tetragonal FeAg [#123] by GGA-PBE (remark: doubtful: it includes the strain energy of another functional's geometry) -> mixing energy relative to Ag and Fe in the Fm-3m structure 270.9 meV atom⁻¹